{"formula": "interstitial O at the asymmetric 22° grain boundary (10 -9 -1 7)/(5 -11 6 7) in hcp Ru", "case": "site ranked 85 of 136 from the most stable by a learned potential, 0.84 solute atoms per nm²", "xc": "DFT-PBEsol", "remark": "not checked against measurements", "segregation energy from its most stable site in bulk Ru (negative if bound) [eV]": -0.98}
{"formula": "thermal ALD of CoSi2 on Si-terminated CoSi2(111) from Co(CO)3(NO), then SiH3CH3", "case": "doses: 10 Pa for 2 s then 100 Pa for 10 s, with 5 s purges", "xc": "a mean-field microkinetic model on r2SCAN+rVV10//rev-vdW-DF2 (worse than guessing on published processes)", "remark": "this model missed its lab check; the model has no sink for the precursor's carbon, so any that stays limits growth; saturation is unsure, as dense layers rebuild the surface; no growth of CoSi2, with solid C favoured; that may be false, as this functional puts deposition too far uphill", "net Co growth per cycle (200 °C) [atoms/nm²]": 0.00, "net Si growth per cycle (200 °C) [atoms/nm²]": 0.00}
{"formula": "Si22C22O33H66 supercell representing low-k OSG (SiCOH) with one terminal methyl per Si", "case": "one HF molecule, at one cell's bottleneck, centred 1.89 Å from the nearest atom of the undisturbed glass, closest contact H to H 2.02 Å, at the transition state", "xc": "r2SCAN+rVV10", "remark": "the glass is a bond-switching model; a lower path may be missing; the top is approximate, as no saddle converged", "Bader charge of the molecule [e]": -0.02, "bond length in the molecule [Å]": 0.935, "largest displacement of an atom of the glass [Å]": 0.61, "strain energy of the glass [eV]": 0.09}
{"formula": "amorphous oxide of In and Zn in the atomic ratio 1:3", "case": "O atom (of a hydroxyl; neighbours Zn at 1.95 Å (which has 4 O), Zn at 1.98 Å (4 O), In at 2.28 Å (4 O); H at 1.030 Å; 1.03 Å from the defect) at interstitial H (charge -1; as a hydroxyl; nearest metals Zn at 2.3 Å, Zn at 2.3 Å, Zn at 2.4 Å, Zn at 2.5 Å and Zn at 2.7 Å)", "xc": "LAK ΔSCF on r2SCAN geometries", "remark": "a learned potential made the glass; it may ionize in a larger cell; metals trap two of the electrons, and in HSE06 such forms are almost never as stable as charge +1; includes a lasting rearrangement of the glass; without the cell's charged background, about 0.2 eV higher per unit of positive charge", "core-level O 1s binding-energy shift (relative to its element's mean in the defect-free film) [eV]": 0.66}
{"formula": "reduced-density amorphous InGaZnO4 (ρ = 5.24 g cm⁻³)", "case": "O atom (bonded to 1 In and 2 Ga; 3.54 Å from the defect) at interstitial H (charge -1; as a hydroxyl; nearest metals Ga at 2.4 Å, Zn at 2.8 Å, In at 2.9 Å, Ga at 3.0 Å and Ga at 3.2 Å)", "xc": "LAK on r2SCAN geometries", "remark": "such values missed their lab check; a learned potential made the glass; it may ionize in a larger cell; metals trap two of the electrons, and in HSE06 such forms are almost never as stable as charge +1; includes a lasting rearrangement of the glass", "quadrupole coupling C_Q of ¹⁷O [MHz]": 5.01}
{"formula": "monoclinic hafnium dioxide", "case": "nitrogen interstitial defect paired with a nitrogen interstitial defect (N_i–N_i), charge -1, spin 1/2, about Ci symmetry, nucleus: O with 4 Hf at 2.15 to 2.26 Å, 4.54 Å from the atom with the most spin, mean of 2 alike", "xc": "PBEsol on HSE06 geometries", "isotropic ¹⁷O hyperfine coupling a [MHz]": -3.03, "axial ¹⁷O hyperfine coupling b (A∥ = a + 2b) [MHz]": -0.62, "quadrupole coupling eQVzz/h of ¹⁷O [MHz]": -0.77, "net spin on the atom (in its Voronoi cell) [electrons]": 0.004}
{"formula": "HCl adsorbed on the α-quartz SiO2 (0001) surface (9.7 geminal silanols nm⁻²)", "case": "coverage 0.70 per nm², intact", "xc": "RPBE-D3//r2SCAN+rVV10", "remark": "the same calculation in r2SCAN+rVV10 missed its lab check", "adsorption energy (negative if bound) [eV]": -0.21}
{"formula": "InMe3 adsorbed on bare monoclinic ZrO2(-111)", "case": "coverage 0.75 per nm², intact", "xc": "r2SCAN+rVV10", "remark": "not checked against measurements", "adsorption energy (negative if bound) [eV]": -1.51}